[CCSD(T)//ωB97X-D3(BJ)] gas-phase addition of SiH4 to MoO2Br2 to form MoH(O)(SiH3O)Br2 (remark: not checked against measurements; its basis overbinds saddles with such heavy atoms, so the barrier is probably too low): 298 K activation enthalpy for the singlet channel measured from the separated-reactant asymptote = 90.3 kJ mol⁻¹
[r2SCAN-D4//PBE0-D3(BJ)] gas-phase reaction AlEt2Cl + HF → AlEt2F + HCl (remark: not checked against measurements; the saddle lies below the separated products; the reactants first form a complex; the barrier from the reactants' complex may be much higher): one-step activation enthalpy at 298 K relative to the separated reactants = -53.7 kJ mol⁻¹
[r2SCAN-D4//PBE0-D3(BJ)] the gas-phase reaction SiH2Cl2 → SiCl2 + H2 (remark: the same calculation in ωB97M-V missed its lab check): single-step barrier height in enthalpy at 298 K = 290.0 kJ mol⁻¹
[r2SCAN-D4//ωB97X-D3(BJ)] gas-phase reaction SiHCl3 + N2H4 → SiCl3NHNH2 + H2 (remark: the same calculation in ωB97M-V missed its lab check on activation energies): 298 K activation enthalpy for the singlet channel measured from the separated-reactant asymptote = 113.8 kJ mol⁻¹